DFT results

Formula	Symmetry	Case	Theory	Result
Ag3AuSe2	R32, No. 155	-	DFT-PBEsol	density of states N(E) averaged over approximately E_F ± 0.2 eV 0.066 states/eV per atom; isotropic shear modulus μ (Hill approximation) 11.09 GPa; aggregate Young's modulus Y (VRH) 31.60 GPa; second-order elastic constant C11 72.27 GPa; second-order elastic constant C12 58.30 GPa; second-order elastic constant C13 58.40 GPa
AuGeP	R3m	-	WC	V/N 18 Å3/atom
O2SrZn	R-3m, No. 166	-	PET-OMat-S (machine-learned potential)	wavenumber of the lowest-lying optical phonon at the Brillouin zone centre (negative if imaginary) 46.62 cm^-1
MgCd5S2Te4	P3m1	-	DFT (LDA)	formation energy -0.5 eV per atom
CaCd2K2Te4	C2/m, No. 12	-	DD-PBE0	calculated bandgap 2.3 eV
F4KTl3	Pm, No. 6	-	PBEsol+D3	V/N 20 Å3/atom
beta-O2Pb	-	under biaxial strain of +1.2% in the (100) plane	vdW-DF3-opt1	wavenumber of the lowest-lying optical phonon at the Brillouin zone centre (negative if imaginary) 83.82 cm^-1
GaNiO3	P63/mmc, No. 194	under biaxial strain of -0.5% in the (11-20) plane	PBEsol+DMFT	calculated bandgap 0.0 eV